{"compound": "amorphous HfO2", "system": "reaction Hf-O + CH3OH → Hf-OCH3 + H-O of one molecule with one Hf-O bond, at one 2.17 Å bond picked as typical, with the attacked Hf bonded to 7 O, and the leaving O to 4 Hf at angles of 101°, 106° and 130° to the bond", "method": "rev-vdW-DF2 on r2SCAN+rVV10 geometries", "remark": "barely checked against measurements; a learned potential made the glass; probably about 0.2 eV too low, to judge by coupled cluster on molecules; the search is unsure in glasses with a metal; the attacked bond doesn't fully break; a higher saddle may lie on the way", "reaction barrier measured from the free molecule and the empty glass [eV]": 3.53}
{"compound": "bare silicon (001) wafer surface, 2×1 reconstructed", "system": "reaction BH3(g) → BH2* + H* (dissociative adsorption; BH2 goes to the As atom and H to the Si atom) at the two atoms of one dimer (bare Si and bare As), 2.36 nm² supercell", "method": "RPBE//r2SCAN+rVV10", "remark": "r2SCAN+rVV10 missed its lab check on barriers; a barrierless path may exist; a higher saddle may lie on the way; the saddle may be that of another motion", "E_TS − E(separated reactants) [eV]": -0.53}
{"compound": "pristine Mo(110)", "system": "reaction Hf(NMe2)4 → C8H23HfN4* + H* (by C-H scission; Hf(NMe2)4 = tetrakis(dimethylamido)hafnium) at a full inhibitor layer of 3-hexyne (bound by hexyne → C6H9* + ½ H2; 3.3 per nm²), less one molecule per cell,, surface cell area 1.54 nm²", "method": "rev-vdW-DF2//r2SCAN+rVV10", "remark": "not checked against measurements", "energy of the transition state with respect to the separated reactants [eV]": 0.00, "activation energy from the adsorbed state [eV]": 0.72, "ΔE‡ shift of the TS level by the inhibitor (inhibited − uninhibited, best site on each) [eV]": 2.82, "reaction energy from the separated reactants to the adsorbed products [eV]": -0.87}
{"compound": "non-crystalline Si2N2O", "system": "reaction Si-O + H2 → Si-H + H-O of one molecule with one Si-O bond, one 1.68 Å bond chosen for a low-energy final state, first coordination shell 3 O + 1 N around the attacked Si and 2 Si around the leaving O, whose bond angle is 89°", "method": "r2SCAN on r2SCAN+rVV10 geometries", "remark": "barely checked against measurements; a learned potential made the glass; probably about 0.2 eV too low, to judge by coupled cluster on molecules", "reaction barrier measured from the free molecule and the empty glass [eV]": 2.44, "ΔE‡ relative to the molecule's lowest minimum beside the bond [eV]": 2.00}
{"compound": "amorphous Al2O3 with 7.2×10¹⁴ OH/cm²", "system": "reaction Mo(CO)6 → Mo(CO)5* + CO at a full inhibitor layer of 1,2,4-triazole (bound by triazole + OH* → C2H2N3* + H2O; 2.7 per nm²), less one molecule per cell,, surface cell area 1.11 nm²", "method": "r2SCAN+rVV10", "remark": "not checked against measurements; one patch of a glass that a learned potential made; the slab has a lower form", "energy of the transition state with respect to the separated reactants [eV]": 0.61, "activation energy from the adsorbed state [eV]": 1.27, "reaction energy from the separated reactants to the adsorbed products [eV]": 0.03, "energy of the separated products relative to the separated reactants [eV]": 0.32}
{"compound": "amorphous HfSiO4", "system": "reaction Si-O + H2 → Si-H + H-O of one molecule with one Si-O bond, lowest found in a search over such bonds", "method": "PBE0-D3(BJ) on r2SCAN+rVV10 geometries", "remark": "barely checked against measurements; a learned potential made the glass; probably about 0.2 eV too low, to judge by coupled cluster on molecules; the search is unsure in glasses with a metal; the attacked bond doesn't fully break", "reaction barrier measured from the free molecule and the empty glass [eV]": 1.43}
{"compound": "GaN(0001) with a mixed termination of 75% Ga–OH and 25% Ga–H2O", "system": "etch step *Ga + *OH + HF(g) + H2O(g) → *Ga-F + H2O(g) + H2O(g) (HF turning OH into H2O, with H2O as the proton's relay), 1.05 nm² supercell", "method": "HSE06-D3(BJ)//r2SCAN+rVV10", "remark": "not checked against measurements; a barrierless path may exist; a lower path may exist; the polar slab has an unscreened field; the surface is metastable, as it has a lower form", "E_TS − E_separated reactants [eV]": -0.81, "backward barrier from an intermediate [eV]": 0.49}
{"compound": "amorphous SiO2 with 4.1 OH per nm²", "system": "reaction O-[C4H12NSi]* + HfCp2Me2 → O-Hf(C5H5)2Me* + [C4H12NSi]Me (HfCp2Me2 = bis(cyclopentadienyl)dimethylhafnium) at a full inhibitor layer of bis(dimethylamino)dimethylsilane (bound by SiMe2(NMe2)2 + H* → SiC4H12N* + C2H7N; 2.1 per nm²), 1.45 nm² cell", "method": "r2SCAN+rVV10", "remark": "not checked against measurements; a higher saddle may lie on the way; from a constrained structure, not a true saddle; one patch of a glass that a learned potential made; the slab has a lower form", "energy of the transition state with respect to the separated reactants [eV]": 1.95, "activation energy from the adsorbed state [eV]": 2.79}